Calculated properties

Within optB88-vdW, a sheet of Ti2Te2P in R-3m (1 layer) is found to have a work function φ of 5.08 eV.
Within DFT (PBE), the (100) surface of Ti2PtPdSi2 in Pmn21 (5.7 Å film) is found to have a work function φ of 4.47 eV.
a (100)-oriented PtPdSi2 surface in Pmn21, #31 (slab thickness = 3.6 Å) was studied in vdW-DF-cx, where its work function φ equals 4.93 eV.
Within r2SCAN+rVV10, a (010)-oriented NbAl surface in Cmmm, #65 (slab thickness = 12.9 Å) is found to have a work function φ of 4.22 eV.
Within DFT (PBE), a (11-20) film of Ag (about 7 Å thick, with In for the outermost Ag) is found to have a work function φ of 4.09 eV.
a (010)-oriented HfTa2C3 surface in Immm, #71 (slab thickness = 9.0 Å) was studied in optB88-vdW, where its work function φ equals 3.66 eV.
a (110)-oriented VPtSi surface in F-43m, #216 (slab thickness = 4.1 Å) was studied in DFT-LDA, where its work function φ equals 4.55 eV.
Sc substituting for Mo in a sheet of WMoS3Se (25% Sc) was studied in hybrid DFT (HSE06) (remark: doubtful), where its work function φ equals 5.89 eV.
Within DFT (PBEsol), a (100)-oriented CeFeCoGe2 surface in I-4m2, #119 (slab thickness = 6.0 Å) (remark: doubtful) is found to have a work function φ of 3.85 eV.
a (11-20)-oriented alpha-magnesium bismuthide surface (slab thickness = 7.0 Å) was studied in DFT (PBEsol) (remark: doubtful), where its work function φ equals 4.26 eV.
a (100)-oriented YNi2Si2 surface in I4/mmm, #139 (slab thickness = 7.8 Å) was studied in DFT (PBEsol), where its work function φ equals 4.25 eV.
Within DFT (PBE), a (11-20)-oriented ZrTiN2 surface in P-6m2, #187 (slab thickness = 9.1 Å) is found to have a work function φ of 3.47 eV.
a (001)-oriented rock-salt indium monotelluride surface (slab thickness = 6.3 Å) was studied in DFT (PBE), where its work function φ equals 4.35 eV.
Within DFT (r2SCAN), a (100)-oriented TaWN2 surface in Pmn21, #31 (slab thickness = 6.1 Å) is found to have a work function φ of 4.07 eV.
a (11-20)-oriented TaNbAsP surface in P3m1, #156 (slab thickness = 8.4 Å) was studied in DFT (PBE), where its work function φ equals 4.18 eV.
a (100)-oriented GaAl5As6 surface in C2/m, #12 (slab thickness = 13.4 Å) was studied in DFT (PBE), where its work function φ equals 4.71 eV.
Within BLYP, a (110)-oriented LiRh2As surface in Fm-3m, #225 (slab thickness = 4.1 Å) is found to have a work function φ of 3.69 eV.
Within DFT (PBEsol), a (11-20)-oriented NiAs-type chromium antimonide surface (slab thickness = 4.0 Å) is found to have a work function φ of 5.10 eV.
Within DFT-LDA, a (11-20)-oriented AgAl3 surface in P-6m2, #187 (slab thickness = 7.2 Å) is found to have a work function φ of 4.07 eV.
Within DFT (PBEsol), the (001) surface of Ti2NbN3 in I4/mmm (19.2 Å film) (remark: doubtful) is found to have a work function φ of 3.23 eV.
Within PBE+D3(BJ), a free-standing 2D crystal of rhombohedral ZIS (2-layer) (remark: doubtful) is found to have a work function φ of 6.86 eV.
As measured, Zr (α, P63/mmc) has a work function of 4.05 eV. a (10-10)-oriented alpha-zirconium surface (slab thickness = 5.5 Å) was studied in DFT (r2SCAN), where its work function φ equals 4.40 eV.
Within rSCAN, a (11-20)-cut slab of strontium digermanide (SrGe2) (thickness t ≈ 8 Å) is found to have a work function φ of 3.70 eV.
Experiment gives SrB6 (Pm-3m) a work function of 2.67 eV (thermionic emitter). The (110) surface of strontium hexaboride (SrB6) in Pm-3m, #221 (slab thickness = 8.9 Å) was studied in HSE03, where its work function φ equals 4.90 eV.
a (100)-oriented Mn2CoNiP2 surface in Pmn21, #31 (slab thickness = 5.1 Å) was studied in DFT (PBEsol), where its work function φ equals 4.66 eV.
When NiSi2 (Fm-3m) is measured, the work function is 5.03 eV. The (11-20) surface of nickel disilicide (NiSi2) in P-3m1, #164 (slab thickness = 5.7 Å) was studied in DFT (PBE), where its work function φ equals 4.35 eV.
Within DFT-LDA, a (001)-oriented Ni2GeSi surface in P21/m, #11 (slab thickness = 17.0 Å) is found to have a work function φ of 4.69 eV.
The (010) surface of Ta2NbCN2 in Amm2 (4.6 Å film) was studied in DFT (PBE), where its work function φ equals 4.37 eV.
Within DFT (r2SCAN), the (110) surface of TaRu2Al in P4/mmm (8.7 Å film) is found to have a work function φ of 4.71 eV.
A (111)-cut slab of nickel (Ni) (around 10 angstroms thick, outermost nickel swapped out for gold) was studied in DFT (PBEsol), where its work function φ equals 5.15 eV.
a (110)-oriented TaW surface in Cmme, #67 (slab thickness = 5.2 Å) was studied in DFT (r2SCAN), where its work function φ equals 4.10 eV.
A (110)-cut slab of niobium monoxide (NbO) (around 8 angstroms thick, outermost niobium swapped out for ruthenium) was studied in DFT (PBEsol), where its work function φ equals 4.95 eV.